| crystal | system | method | remark | change in the vacuum energy level from the adsorbate-free to the adsorbate-covered surface [eV] |
|---|---|---|---|---|
| Ge(100)-(2×1) with two H atoms per dimer, one at each end | adsorbed product of the step Ge-H* + Zr(NMe2)4 → Ge-Zr(NMe2)3* + HNMe2, coverage 0.78 per nm² | r²SCAN on r²SCAN+rVV10 geometries | the product may have lower forms | -0.98 |